an adlayer of RuCp on Ru(10-11) (1.59 nm² cell) was studied in RPBE//rev-vdW-DF2 (remark: not checked against measurements; a forced packing, past saturation), where its average formation energy per adsorbed species at 5.0 per square nanometre, referred to solid ruthenium and the gases CH4 and H2 equals 7.23 eV.